Simulation summary

We ran r2SCAN+rVV10 on NbS3-I in P-1, No. 2 and found that its calculated density is 4.09 g/cm3, its E_hull (compound itself excluded from the hull) is 21 meV/atom and its cohesive energy is 4.95 eV atom⁻¹. When NbS3 (P-1) is measured, the density is 4.143 g/cm³ (distorted ZrSe3 type).
When YAg8Mn7F48 in P1 is calculated with r2SCAN+U, the calculated density is 4.47 g/cm3 and the total DOS at the Fermi energy is 0.279 per eV per atom.
We ran r2SCAN on LiOCN in R3m, No. 160 and found that its calculated density is 1.89 g/cm3, its E_hull (compound itself excluded from the hull) is 104 meV/atom and its cohesive energy is 5.28 eV atom⁻¹.
When Li3HfSnN3 (lithium hafnium tin nitride) in P3m1, No. 156 is calculated with r2SCAN+rVV10, the calculated density is 6.30 g/cm3, the E_hull (compound itself excluded from the hull) is 43 meV/atom and the cohesive energy is 4.65 eV atom⁻¹.
When Pd3Te4 (palladium telluride) in C2/m, No. 12 is calculated with r2SCAN, the calculated density is 8.33 g/cm3, the E_hull (compound itself excluded from the hull) is 12 meV/atom, the cohesive energy is 3.40 eV atom⁻¹ and the total DOS at the Fermi energy is 0.44 per eV per atom.
We ran r2SCAN on NaNiAl2 intermetallic in Cmcm, No. 63 and found that its calculated density is 2.96 g/cm3, its cohesive energy is 3.41 eV atom⁻¹ and its total DOS at the Fermi energy is 0.296 per eV per atom.
When Ba3Hf2O7 (barium hafnium oxide) in I4/mmm, No. 139 is calculated with r2SCAN+rVV10, the calculated density is 7.78 g/cm3, the E_hull (compound itself excluded from the hull) is -1 meV/atom and the cohesive energy is 6.92 eV atom⁻¹.
We ran r2SCAN on ZrTi2N3 (zirconium titanium nitride) in Immm, No. 71 and found that its calculated density is 6.08 g/cm3, its E_hull (compound itself excluded from the hull) is 62 meV/atom, its cohesive energy is 6.78 eV atom⁻¹ and its total DOS at the Fermi energy is 0.40 per eV per atom.
When Ir2Si3S3 in R-3, No. 148 is calculated with r2SCAN, the calculated density is 6.89 g/cm3, the E_hull (compound itself excluded from the hull) is 1 meV/atom and the cohesive energy is 5.36 eV atom⁻¹.
We ran vdW-DF3-opt2 on W3Se2S4 in Cm, No. 8 and found that its calculated density is 8.25 g/cm3 and its E_hull (compound itself excluded from the hull) is 3 meV/atom.
When Pr4NiSb4 (praseodymium nickel antimonide) in P-43m, No. 215 is calculated with r2SCAN, the calculated density is 6.77 g/cm3, the E_hull (compound itself excluded from the hull) is 27 meV/atom and the total DOS at the Fermi energy is 0.17 per eV per atom.
When Mg2Ti3Se8 in P213 is calculated with r2SCAN, the calculated density is 4.43 g/cm3, the E_hull (compound itself excluded from the hull) is 58 meV/atom and the cohesive energy is 4.19 eV atom⁻¹.
We ran r2SCAN on TaNi2Cu in C2/m and found that its calculated density is 11.97 g/cm3, its E_hull (compound itself excluded from the hull) is 38 meV/atom, its cohesive energy is 5.49 eV atom⁻¹ and its total DOS at the Fermi energy is 0.37 per eV per atom.
When Mg3In2O6 (magnesium indium oxide) in C2/m, No. 12 is calculated with r2SCAN, the calculated density is 5.32 g/cm3, the E_hull (compound itself excluded from the hull) is 90 meV/atom and the cohesive energy is 4.82 eV atom⁻¹.
When Sc5Se5S3 in P2_1, No. 4 is calculated with r2SCAN+rVV10, the calculated density is 3.92 g/cm3, the E_hull (compound itself excluded from the hull) is 105 meV/atom, the cohesive energy is 5.26 eV atom⁻¹ and the total DOS at the Fermi energy is 0.34 per eV per atom.
When Zn2PN3 in Cmc2_1, No. 36 is calculated with r2SCAN, the calculated density is 5.40 g/cm3, the E_hull (compound itself excluded from the hull) is -202 meV/atom and the cohesive energy is 4.00 eV atom⁻¹.
We ran r2SCAN on LiPd2O4 in I41/amd and found that its calculated density is 5.90 g/cm3, its E_hull (compound itself excluded from the hull) is 71 meV/atom, its cohesive energy is 3.87 eV atom⁻¹ and its total DOS at the Fermi energy is 0.47 per eV per atom.
We ran r2SCAN on RbNbO3 (rubidium niobium oxide) in P4mm, No. 99 and found that its calculated density is 4.64 g/cm3, its E_hull (compound itself excluded from the hull) is 19 meV/atom and its cohesive energy is 5.85 eV atom⁻¹.
When Zr2GeSi3 in Pmma, No. 51 is calculated with r2SCAN, the calculated density is 5.48 g/cm3, the E_hull (compound itself excluded from the hull) is 13 meV/atom, the cohesive energy is 5.51 eV atom⁻¹ and the total DOS at the Fermi energy is 0.21 per eV per atom.
When YAu3 intermetallic in I4/mmm, No. 139 is calculated with r2SCAN, the calculated density is 14.17 g/cm3, the E_hull (compound itself excluded from the hull) is 51 meV/atom, the cohesive energy is 4.30 eV atom⁻¹ and the total DOS at the Fermi energy is 0.42 per eV per atom.
When CsSnF3 (cesium tin fluoride) in R3m, No. 160 is calculated with r2SCAN, the calculated density is 4.49 g/cm3, the E_hull (compound itself excluded from the hull) is 57 meV/atom and the cohesive energy is 3.97 eV atom⁻¹.
We ran r2SCAN on Be2SiC2 in P6_3cm, No. 185 and found that its calculated density is 2.79 g/cm3, its E_hull (compound itself excluded from the hull) is 93 meV/atom and its cohesive energy is 5.70 eV atom⁻¹.
We ran r2SCAN+rVV10 on Ba7Ta6O21 (barium tantalum oxide) in R-3m, No. 166 and found that its calculated density is 8.31 g/cm3, its E_hull (compound itself excluded from the hull) is 7 meV/atom, its cohesive energy is 7.03 eV atom⁻¹ and its total DOS at the Fermi energy is 0.11 per eV per atom.
When PdAg15 intermetallic in P-6m2, No. 187 is calculated with r2SCAN+rVV10, the calculated density is 10.65 g/cm3, the E_hull (compound itself excluded from the hull) is 5 meV/atom, the cohesive energy is 3.26 eV atom⁻¹ and the total DOS at the Fermi energy is 0.27 per eV per atom.
When Si8BC6N in Pmn2_1, No. 31 is calculated with r2SCAN, the calculated density is 3.18 g/cm3 and the cohesive energy is 6.19 eV atom⁻¹.
When Tl2V2O7 in P21/c is calculated with r2SCAN+U, the calculated density is 5.45 g/cm3 and the E_hull (compound itself excluded from the hull) is 0 meV/atom.
We ran r2SCAN on CsBi6Hf15N12 (cesium bismuth hafnium nitride) in P-31m, No. 162 and found that its calculated density is 11.52 g/cm3, its E_hull (compound itself excluded from the hull) is 70 meV/atom, its cohesive energy is 6.28 eV atom⁻¹ and its total DOS at the Fermi energy is 0.31 per eV per atom.
We ran r2SCAN on BaPbAlTaO6 in F-43m and found that its calculated density is 8.70 g/cm3, its E_hull (compound itself excluded from the hull) is 37 meV/atom and its cohesive energy is 6.19 eV atom⁻¹.
When Tl2Pb2Te3 (thallium lead telluride) in R-3m, No. 166 is calculated with r2SCAN+rVV10, the calculated density is 8.32 g/cm3, the E_hull (compound itself excluded from the hull) is 19 meV/atom and the cohesive energy is 3.05 eV atom⁻¹.
When V4Si2C in Pbam is calculated with r2SCAN, the calculated density is 5.28 g/cm3, the E_hull (compound itself excluded from the hull) is 97 meV/atom, the cohesive energy is 5.67 eV atom⁻¹ and the total DOS at the Fermi energy is 0.57 per eV per atom.
When TlPt2Se3 (thallium platinum selenide) in P-3m1, No. 164 is calculated with r2SCAN+rVV10, the calculated density is 10.00 g/cm3, the E_hull (compound itself excluded from the hull) is -64 meV/atom and the cohesive energy is 4.28 eV atom⁻¹.
When BiGaO4 in Cmmm is calculated with r2SCAN, the calculated density is 8.07 g/cm3, the E_hull (compound itself excluded from the hull) is 80 meV/atom and the cohesive energy is 4.10 eV atom⁻¹.